First-principles data

Within r2SCAN, Mg3TaO5 (P2/c) is found to have a formation energy of -2.91 eV/atom.
The (111) surface of Mg5Cu2As4 (P-4m2) was studied in r2SCAN, where its surface energy equals 0.60 J/m2.